We ran DFT (r2SCAN) on crystalline germanium (Fd-3m) with 8.1×10²⁰ cm⁻³ of phosphorus impurities occupying 1.85% of the lattice sites (periodic array of neutral dopants, at the undoped r2SCAN lattice, conduction band edge taken at L) (remark: the same calculation in HSE06 missed its lab check) and found that its relative SOC correction to m_opt for the undoped host with rigid bands at the same electron concentration n is 0.0 %.
When heavily As-doped 4H-SiC (P6_3mc) with 2.78% substitution on the C sublattice (1.3×10²¹ cm⁻³) (periodic array of neutral dopants, site beside 4 Si (hexagonal), at the undoped r2SCAN lattice, site symmetry 3m) is calculated with DFT (r2SCAN) (remark: the same calculation in HSE06 missed its lab check; another form is close in energy, and other methods may prefer it), the relative SOC correction to m_opt for the undoped host with rigid bands at the same electron concentration n is 0.0 %.
We ran DFT (r2SCAN) on InP (F-43m) at a substitutional Sn doping level of 3.1×10²⁰ cm⁻³ (In-site dopant fraction x = 1.56%) (periodic array of neutral dopants, at the undoped r2SCAN+rVV10 lattice) (remark: the same calculation in HSE06 missed its lab check) and found that its relative SOC correction to m_opt for the undoped host with rigid bands at the same electron concentration n is 0.0 %.
We ran r²SCAN on r²SCAN+rVV10 geometries on 2H-MoSe₂ (P63/mmc) with 6.25% of the Se atoms replaced by As (2.0×10²¹ cm⁻³) (bulk layered crystal, periodic array of neutral dopants, at the undoped r2SCAN+rVV10 lattice) (remark: the same calculation in HSE06 missed its lab check) and found that its effect of spin-orbit interaction on the optical effective mass m*_opt (pure host, rigid bands, equal hole count) is 5 %.
We ran DFT (r2SCAN) on β-Ga2O3 (C2/m) with Hf on 1.67% of the Ga sites (6.3×10²⁰ cm⁻³) (periodic array of neutral dopants, site beside 6 O, at the undoped r2SCAN lattice) (remark: the same calculation in HSE06 missed its lab check) and found that its relative SOC correction to m_opt for the undoped host with rigid bands at the same electron concentration n is 0.0 %.
We ran r²SCAN on r²SCAN+rVV10 geometries on 2H-WS2 (P63/mmc) with Br on 1.56% of the S sites (5.7×10²⁰ cm⁻³) (bulk layered crystal, periodic array of neutral dopants, at the undoped r2SCAN+rVV10 lattice) (remark: the same calculation in HSE06 missed its lab check) and found that its relative SOC correction to m_opt for the undoped host with rigid bands at the same electron concentration n is 5 %.
We ran DFT (r2SCAN) on a 3C-SiC crystal (F-43m) with 1.5×10²¹ gallium atoms per cubic centimeter incorporated on 3.12% of its silicon sites (periodic array of neutral dopants, at the undoped r2SCAN lattice) (remark: the same calculation in HSE06 missed its lab check) and found that its effect of spin-orbit interaction on the optical effective mass m*_opt (pure host, rigid bands, equal hole count) is 0.0 %.
When β-Ga2O3 (C2/m) with Si on 1.67% of the Ga sites (6.3×10²⁰ cm⁻³) (periodic array of neutral dopants, site beside 4 O, at the undoped r2SCAN lattice) is calculated with DFT (r2SCAN) (remark: the same calculation in HSE06 missed its lab check), the relative SOC correction to m_opt for the undoped host with rigid bands at the same electron concentration n is 0.0 %.
When β-Ga2O3 (C2/m) with Sn on 1.67% of the Ga sites (6.3×10²⁰ cm⁻³) (periodic array of neutral dopants, site beside 6 O, at the undoped r2SCAN lattice, site symmetry m) is calculated with DFT (r2SCAN) (remark: the same calculation in HSE06 missed its lab check), the relative SOC correction to m_opt for the undoped host with rigid bands at the same electron concentration n is 0.0 %.
When ZnO in the P63mc structure containing 5.9×10²⁰ hafnium impurities per cubic centimeter on 1.39% of the zinc lattice positions (periodic array of neutral dopants, at the undoped r2SCAN lattice) is calculated with DFT (r2SCAN) (remark: the same calculation in HSE06 missed its lab check), the relative SOC correction to m_opt for the undoped host with rigid bands at the same electron concentration n is 0.0 %.
We ran DFT (r2SCAN) on Si₃Ge in the P-4m2 structure with 12.5% Sb occupancy of the Ge sublattice (1.5×10²¹ cm⁻³) (ordered alloy, periodic array of neutral dopants, at the undoped r2SCAN lattice) (remark: the same calculation in HSE06 missed its lab check) and found that its relative SOC correction to m_opt for the undoped host with rigid bands at the same electron concentration n is 0.0 %.
When SiGe (F-43m) at a substitutional Ga doping level of 8.7×10²⁰ cm⁻³ (Ge-site dopant fraction x = 3.7%) (ordered alloy, periodic array of neutral dopants, at the undoped r2SCAN lattice) is calculated with DFT (r2SCAN) (remark: the same calculation in HSE06 missed its lab check), the effect of spin-orbit interaction on the optical effective mass m*_opt (pure host, rigid bands, equal hole count) is 8 %.
When SiGe (F-43m) at a substitutional Sb doping level of 3.7×10²⁰ cm⁻³ (Si-site dopant fraction x = 1.56%) (ordered alloy, periodic array of neutral dopants, at the undoped r2SCAN lattice) is calculated with DFT (r2SCAN) (remark: the same calculation in HSE06 missed its lab check), the relative SOC correction to m_opt for the undoped host with rigid bands at the same electron concentration n is 0.0 %.
We ran DFT (r2SCAN) on SnO₂ (space group P42/mnm) with 1.56% of the O atoms replaced by F (8.6×10²⁰ cm⁻³) (periodic array of neutral dopants, at the undoped r2SCAN lattice) (remark: the same calculation in HSE06 missed its lab check) and found that its relative SOC correction to m_opt for the undoped host with rigid bands at the same electron concentration n is 0.0 %.
We ran DFT (r2SCAN) on the 4H polytype of SiC (P6₃mc) in which gallium occupies 1.56% of the silicon sites (7.6×10²⁰ dopants per cm³) (periodic array of neutral dopants, site beside 4 C (hexagonal), at the undoped r2SCAN lattice, site symmetry 3m) (remark: the same calculation in HSE06 missed its lab check; another form is close in energy, and other methods may prefer it) and found that its effect of spin-orbit interaction on the optical effective mass m*_opt (pure host, rigid bands, equal hole count) is 0.0 %.
We ran DFT (r2SCAN) on Bi-doped Ge (Fd-3m, 3.12 at.% substitutional Bi, 1.4×10²¹ cm⁻³) (periodic array of neutral dopants, at the undoped r2SCAN lattice, conduction band edge taken at L) (remark: the same calculation in HSE06 missed its lab check) and found that its relative SOC correction to m_opt for the undoped host with rigid bands at the same electron concentration n is 0.0 %.
When GaAs (F-43m) at a substitutional Zn doping level of 8.1×10²⁰ cm⁻³ (Ga-site dopant fraction x = 3.7%) (periodic array of neutral dopants, at the undoped r2SCAN lattice) is calculated with DFT (r2SCAN) (remark: the same calculation in HSE06 missed its lab check), the effect of spin-orbit interaction on the optical effective mass m*_opt (pure host, rigid bands, equal hole count) is 23 %.
When ZnO (P63mc) with Al on 1.39% of the Zn sites (5.9×10²⁰ cm⁻³) (periodic array of neutral dopants, at the undoped r2SCAN lattice) is calculated with DFT (r2SCAN) (remark: the same calculation in HSE06 missed its lab check), the relative SOC correction to m_opt for the undoped host with rigid bands at the same electron concentration n is 0.0 %.
We ran DFT (r2SCAN) on In2O3 (Ia-3) with W on 6.25% of the In sites (1.9×10²¹ cm⁻³) (periodic array of neutral dopants, site beside 6 O, at the undoped r2SCAN lattice, site symmetry 2) (remark: the same calculation in HSE06 missed its lab check; another form is close in energy, and other methods may prefer it) and found that its relative SOC correction to m_opt for the undoped host with rigid bands at the same electron concentration n is 0.0 %.
We ran DFT (r2SCAN) on cubic SiC (3C, F-43m) doped with 4.5×10²⁰ cm⁻³ Bi (0.926% of the C sites) (periodic array of neutral dopants, at the undoped r2SCAN lattice) (remark: the same calculation in HSE06 missed its lab check) and found that its relative SOC correction to m_opt for the undoped host with rigid bands at the same electron concentration n is 0.0 %.
We ran DFT (r2SCAN) on InAs (F-43m) with Ge on 1.56% of the In sites (2.8×10²⁰ cm⁻³) (periodic array of neutral dopants, at the undoped r2SCAN+rVV10 lattice) (remark: the same calculation in HSE06 missed its lab check) and found that its relative SOC correction to m_opt for the undoped host with rigid bands at the same electron concentration n is 0.0 %.
We ran DFT (r2SCAN) on InAs (F-43m) at a substitutional Si doping level of 5.6×10²⁰ cm⁻³ (As-site dopant fraction x = 3.12%) (periodic array of neutral dopants, at the undoped r2SCAN+rVV10 lattice) (remark: the same calculation in HSE06 missed its lab check) and found that its effect of spin-orbit interaction on the optical effective mass m*_opt (pure host, rigid bands, equal hole count) is 24 %.
We ran DFT (r2SCAN) on InP (F-43m) at a substitutional Cd doping level of 6.1×10²⁰ cm⁻³ (In-site dopant fraction x = 3.12%) (periodic array of neutral dopants, at the undoped r2SCAN+rVV10 lattice) (remark: the same calculation in HSE06 missed its lab check) and found that its effect of spin-orbit interaction on the optical effective mass m*_opt (pure host, rigid bands, equal hole count) is 7 %.
When ZnO (P63mc) with Ga on 1.39% of the Zn sites (5.9×10²⁰ cm⁻³) (periodic array of neutral dopants, at the undoped r2SCAN lattice) is calculated with DFT (r2SCAN) (remark: the same calculation in HSE06 missed its lab check), the relative SOC correction to m_opt for the undoped host with rigid bands at the same electron concentration n is 0.0 %.